Computed values

| formula | space group | case | theory | result |
|---|---|---|---|---|
| LaAsO3 | R3m | - | SevenNet-0+D3(BJ) (machine-learned potential) | lowest optical phonon at the zone centre (negative if imaginary) 87.32 cm⁻¹ |
| SrPtSb-type BaPtAs | - | - | DFT-PBEsol | lowest optical phonon at the zone centre (negative if imaginary) 71.44 cm⁻¹ |
| Ca4NSbTe | Cmcm | - | DFT-r2SCAN | lowest optical phonon at the zone centre (negative if imaginary) 78.57 cm⁻¹; mean lattice thermal conductivity at 300 K 3.878 W/(m K); mean lattice thermal conductivity at 300 K with a single isotope of each element 3.921 W/(m K) |
| L12 Pt3Sn | Pm-3m | (111) in-plane biaxial strain of +1% | MACE-MPA-0 (machine-learned potential) | lowest optical phonon at the zone centre (negative if imaginary) 76.10 cm⁻¹ |
| V4CoAg | P4/mmm | - | SevenNet-l3i5 (machine-learned potential) | lowest optical phonon at the zone centre (negative if imaginary) 59.84 cm⁻¹ |
| InBrI2 | P-1 | - | HSE06+D3 | lowest optical phonon at the zone centre (negative if imaginary) 20.18 cm⁻¹ |
| bismuthinite (bismuth sulphide) | Pnma | -2.4% strain along [001], no Poisson relaxation | r2SCAN+D3(BJ) | lowest optical phonon at the zone centre (negative if imaginary) 20.40 cm⁻¹ |
| sulfurous anhydride (SO2) | P1 | - | r2SCAN+D3(BJ) | lowest optical phonon at the zone centre (negative if imaginary) 55.95 cm⁻¹ |
| Sn2GeSSe5 | P3m1 | - | rVV10 | lowest optical phonon at the zone centre (negative if imaginary) 19.04 cm⁻¹ |
| Sc2AsBi | P63/mmc | under 1.5 GPa | DFT-HSE06 | lowest optical phonon at the zone centre (negative if imaginary) 61.70 cm⁻¹ |
| Nb2CSb MAX phase | - | - | DFT-HSE06 | lowest optical phonon at the zone centre (negative if imaginary) 92.04 cm⁻¹ |
| B4AlSb3As2 | Imm2 | - | DFT-PBEsol | lowest optical phonon at the zone centre (negative if imaginary) 60.25 cm⁻¹ |
| trinickel aluminide (Ni3Al) | Fm-3m | - | rev-vdW-DF2 | lowest optical phonon at the zone centre (negative if imaginary) 184.7 cm⁻¹ |
| VPt | Cmmm | - | SevenNet-l3i5 (machine-learned potential) | lowest optical phonon at the zone centre (negative if imaginary) 35.86 cm⁻¹ |
| BaLu2O4 | Fd-3m | - | DFT-PBEsol | lowest optical phonon at the zone centre (negative if imaginary) 82.73 cm⁻¹; mean electronic relative permittivity 4.141; long-wavelength refractive index (mean over directions) 2.035; birefringence (extraordinary less ordinary index) 0.000 |
| elemental fluorine (F) | R-3m | under 2 GPa | HSE06+D3 | lowest optical phonon at the zone centre (negative if imaginary) 32.75 cm⁻¹ |